Calculated properties

Crystal, Space group, Theory, ρ [g/cm3], E_hull (compound itself excluded from the hull) [meV atom⁻¹], Cohesive energy E_c [eV/atom], DOS(E_F) [per eV per atom]
Ba3Ru2P4, I4/mmm, r2SCAN meta-GGA, 4.79, 303, 4.43, 0.51
IrTaO5, P21/c, r2SCAN+rVV10, 9.49, 86, 6.22, 0.12